Simulation summary

According to HSE06, UCu₂P₂O₁₀ (C2/m) (remark: doubtful) has a theoretical maximum bandgap in the neighbourhood of the Fermi energy of 3.823 eV. At the r²SCAN level, a neutral C interstitial in YGe (C2/c) (32-atom cell) shows a greatest distance moved by any host atom of 0.241 angstrom. According to HSE06, the (10-10) surface of MgSc2B6 (P6/mmm) (9.3 Å film) (remark: doubtful: it includes the strain energy of another functional's geometry) has a surface energy of 3.13 J m⁻². According to HSE06, Ni2GaS3 (Cc) (remark: doubtful: it includes the strain energy of another functional's geometry) has a formation enthalpy of -0.43 eV/atom. At the BLYP level, Rh-site Ni in AcRhH₆ (actinium rhodium hydride) (R3̄m) (1-in-4 replacement) (remark: doubtful: it includes the strain energy of another functional's geometry) shows an energy of substitution of 1.63 eV. At the LDA level, a sheet of Bi₂STeI₂ (Pm) (2 layers thick) shows an electron effective mass of 0.22 m₀. At the HSE06 level, a neutral Sc-on-Mo antisite defect (next to 6 Mo and 2 Sc) in intermetallic ScMo₅ (Cmmm) (Sc-rich limit, 36-atom supercell) (remark: doubtful: it includes the strain energy of another functional's geometry) shows a ΔE_f of 0.98 eV. At the PBEsol+DMFT level, Ta-site Hf in intermetallic TaVPd₆ (P4/mmm) (1-in-4 replacement) shows a maximum long-time d-shell magnetic moment in the paramagnetic phase of 2.611 μB and a max. d-shell μ_inst of 2.929 μB.